We ran DFT-HSE06 on Na3IrF6 (space group R-3) and found that its calculated band gap is 4.80 eV. When Hf1 Li8 O6 (space group R-3) is calculated with DFT-HSE06, the calculated band gap is 7.16 eV. When AgInSiTe4 (space group I-4) is calculated with DD-RSH-CAM with spin-orbit coupling, the calculated band gap is 1.74 eV. When LiPd3H4 (space group Pm-3m) is calculated with DFT-PBEsol, the calculated band gap is 0.00 eV.